At the hybrid DFT (HSE06) level, an Al–Ni defect pair (Al_Si–Niᵢ) in diamond cubic Si [Fd3̄m, cubic] (charge 0, spin 1/2, about Cs symmetry, nucleus: Si with 4 Si at 2.34 to 2.45 Å and 1 Ni at 2.38 Å, 2.38 Å from the atom with the most spin, mean of 2 alike) shows a Voronoi spin population of the atom of -0.005 electrons, a Ns↑ − Ns↓ in the atom's PAW sphere of -0.002 electrons, a local p-channel spin population (PAW-sphere projection) of -0.006 electrons and a Nd↑ − Nd↓ in the atom's PAW sphere of 0.003 electrons.